Formula; Space group; Case; Theory; Result
trigonal WTiSi2C4; P3m1; (11-20) face, 4.7 Å film; HSE12s; calculated bandgap energy 0.00 eV
monoclinic AgTl3Te2; P21/c; (100) face, 9.9 Å film; sX-LDA; VBM depth below vacuum 4.70 eV
tetragonal Hf2NbAl; P4/mmm; V_Nb⁰ defect, 32-atom cell; DFT (r2SCAN); DOS near EF (about ±0.4 eV) 0.916 states/eV per atom
tetragonal CaZn2AlSi; I-4m2; V_Ca⁰ defect, 25-atom cell; DFT (LDA); DOS near EF (about ±0.4 eV) 0.289 states/eV per atom
monoclinic ordered Cs0.4Li0.6At; C2/m; (010) face, 9.6 Å film; DFT (PBEsol); E_surf 0.12 J m⁻²
rhombohedral LaYSbTe; R3m; Pb_Sb defect, 1 in 7; DFT (PBEsol); DOS near EF (about ±0.4 eV) 0.417 states/eV per atom
Lu2W3O12; C2/c; -; DFT (PBEsol); median ħω of optical transitions 7.613 eV
Ti2Pt3Cu3; R32; (10-10) surface, 10.1 Å film; r2SCAN+rVV10; DOS near EF (about ±0.2 eV) 0.586 states/eV per atom